Simulation summary

According to HSE, B on the Si site ($\mathrm{B_{Si}}$) in 4H-SiC (P6$_{3}$mc) (4H polytype, charge 0, spin 1/2, on the hexagonal site of Si, about Cs symmetry, nucleus: C with 1 B at 1.65 Å and 3 Si at 1.91 to 1.92 Å, 3.12 Å from the atom with the most spin, mean of 2 alike) has an A$_{iso}$(¹³C) of 8.02 MHz, a b(¹³C) (where A∥ = a + 2b) of 4.41 MHz, a ∫(ρ↑ − ρ↓) dV over the atom's Voronoi cell of 0.038 electrons, an atomic s spin population ρ$_{s}$ (PAW sphere) of 0.002 electrons and a p-projected spin magnetization within the atom's PAW sphere of 0.023 electrons.